Cu [Fm-3m], solute Pt on the (100) surface, unreconstructed, with the step along [011], on the vicinal (9 -1 1) surface with terraces 11.4 Å wide, one Pt per 7.6 Å of step, with Pt in place of a top-layer Cu atom in the terrace's middle
functional: PBEsol
height h above the ideal (unrelaxed) terrace: 0.04 angstrom
closest Pt-Cu contact: 2.55 angstrom

platinum [Fm-3m, #225], foreign Fe atom on the (111) crystal face, unreconstructed, with the B step (close-packed, with a triangular microfacet), on the vicinal (332) surface with terraces 12.8 Å wide, one Fe per 8.3 Å of step, with Fe as an adatom on the terrace, in an hcp hollow
functional: PBEsol
height h above the ideal (unrelaxed) terrace: 1.75 angstrom
closest Fe-Pt contact: 2.37 angstrom

iridium [Fm-3m, #225], foreign Sn atom on the (111) crystal face, unreconstructed, with the B step (close-packed, with a triangular microfacet), on the vicinal (332) surface with terraces 12.5 Å wide, one Sn per 8.1 Å of step, with Sn as an adatom on the terrace, in an hcp hollow
functional: PBEsol
height h above the ideal (unrelaxed) terrace: 2.12 angstrom
closest Sn-Ir contact: 2.70 angstrom